| Formula | System | Theory | Remark | Result |
|---|---|---|---|---|
| Mo(110) surface with a 1/2 ML (2×1) oxygen overlayer in threefold sites | C atom (bonded to 3 H and O) of intact adsorbed SiMe3(OMe), coverage 0.89 per nm² | r2SCAN ΔSCF on r2SCAN+rVV10 geometries | not checked against measurements; at best metastable, as a reacted form is lower | core-level C 1s binding-energy shift (relative to C bonded to 3 H and O in gaseous SiMe3(OMe), after adding the adsorbate-free surface's work function) -0.86 eV; initial-state part of the C 1s shift (relative to C bonded to 3 H and O in gaseous SiMe3(OMe), after adding the adsorbate-free surface's work function) 1.66 eV; final-state (screening) part of the C 1s shift (relative to C bonded to 3 H and O in gaseous SiMe3(OMe), after adding the adsorbate-free surface's work function) -2.52 eV |
| benzene adsorbed on amorphous HfO2 with 6.7 OH per nm² | coverage 0.84 per nm², intact | r2SCAN+rVV10 | not checked against measurements; one small patch, and a learned potential made the glass | E_ads (negative for stable adsorption) -0.73 eV |